Computed values

According to HSE06, Cd-site Pt in wurtzite CdS (remark: spin-orbit coupling matters here, and is left out; less sure for a partly filled d or f shell) has a trap level Et − Ev (0/+) of 0.79 eV, a trap depth Ec − Et (0/+) of 1.43 eV, a trap level Et − Ev (-/0) of 1.76 eV and a trap depth Ec − Et (-/0) of 0.47 eV. According to optB88-vdW on rev-vdW-DF2 geometries, an ordered monolayer of the alkyne C20H38 (R-C≡CH → RCC* + ½ H2, R = octadecyl) on adsorbate-free RuAl(110) (areal density 5.32 nm⁻², 2-molecule supercell) (remark: not checked against measurements; r2SCAN+rVV10's magnetism here may be an artefact; noisy by about 0.05 eV) has a substrate workfunction (WF) before SAM deposition of 4.91 eV. At the r²SCAN+rVV10 level, the reaction Si-O + H2 → Si-H + H-O of one molecule with one Si-O bond in a-SiO2 (normal density, bond-switching model) (precursor state, intact molecule beside a representative 1.61 Å bond in a 146° Si–O–Si bridge, target Si bound to 4 O, departing O to 2 Si) (remark: the glass is a bond-switching model) shows a q_Bader(attacked Si) of 3.27 e, a q_Bader(leaving O) of -1.64 e, a net Bader charge on the reacting molecule's attacking H of 0.01 e and a net atomic charge of the transferred H from Bader analysis of 0.00 e. At the PBEsol on rescaled r²SCAN geometries level, the C-O pair (interstitial C and interstitial O) in Ru [P63/mmc] (96-site supercell, 2.19 Å apart, sharing 3 host neighbours, C beside 6 Ru, O beside 4 Ru) (remark: not checked against measurements; may not be converged with the cell's size) shows a binding energy Eb (positive values indicate an attractive interaction) of -1.509 eV. According to transition-state theory with Eckart tunneling on ωB97M-V//ωB97X-D3(BJ), the protonolysis reaction ScCl3 + CH3C(O)OH → Sc(CH3C(O)O)Cl2 + HCl in the gas phase (remark: this method missed its lab check on rates; in ωB97M-V at 300 °C it's limited by collisions, so only an upper bound; overstated, as the saddle lies below the reactants) has a log10 per-collision reaction probability (HPL, 100 °C) of 0.0, a log10 per-collision reaction probability (HPL, 200 °C) of 0.0, a log10 per-collision reaction probability (HPL, 300 °C) of 0.0 and a log10 per-collision reaction probability (HPL, 400 °C) of -0.1. According to r²SCAN+rVV10//rev-vdW-DF2, the reaction MoCl5(g) + 3/2 Si3H8(g) → MoSi2(s) + 5/2 SiCl2(g) + 6 H2(g) (remark: this method missed its lab check, putting depositions too far uphill) has an E_elec(products) − E_elec(reactants) of -1.13 eV, a Gibbs free energy of reaction at 200 °C and 1 bar partial pressure of each gas of -4.67 eV, a Gibbs free energy of reaction at 300 °C and 1 bar partial pressure of each gas of -5.33 eV and a Gibbs free energy of reaction at 400 °C and 1 bar partial pressure of each gas of -5.99 eV. At the HSE06 ΔSCF level, an O atom (bonded to 2 Ge at 1.73 to 1.80 Å with an angle of 140°; 3.7 Å from the defect's centre; 1.8 Å into the amorphous GeO2 from the interface) at a Ge dangling bond (backed by three Ge) (charge -1; 0.6 Å into the Ge from the interface) in a stack of Ge(001)–GeO2 interface (remark: atoms' shifts narrowly missed their lab check; one small model of the interface) shows an oxygen 1s binding energy minus its average over the interior of the amorphous GeO2 lacking the defect of -1.13 eV. According to HSE06 ΔSCF on r²SCAN+rVV10 geometries, a surface Hf atom (bonded to 6 O and H, and to C of the adsorbate; 1.5 Å below the adsorbate-free surface's top heavy atom) beside intact adsorbed ZrCp(NMe2)3 on bare m-HfO2(-111) surface (surface coverage 0.76 nm⁻²) (remark: its lab check passed, but had no case like this; its calibration, in a metal, may not carry over; less sure for a transition metal in a compound) has a Hf 4f7/2 core ionization energy (relative to the vacuum level of the surface with no adsorbate, calibrated using one experimental peak) of 21.59 eV.